Simulation summary

Compound; Space group; Method; Result
NbSbO5; Cc; r²SCAN; "clamped-ion dielectric permittivity ε(∞) 4.10; min ω_opt(Γ) 42 1/cm; ω_max(Γ) with LO–TO splitting 970 1/cm; mean polar phonon frequency 181 1/cm"
Ba5Nb4O15; P-3m1; HSEsol; "clamped-ion dielectric permittivity ε(∞) 4.45; min ω_opt(Γ) 69 1/cm; ω_max(Γ) with LO–TO splitting 889 1/cm"